SeTeTi (C2/m, monoclinic) | r²SCAN+D4 | interlayer slip barrier per unit area: 3.06 meV Å⁻² | interlayer sliding barrier (at the harder gap if there are two): 3.06 meV Å⁻²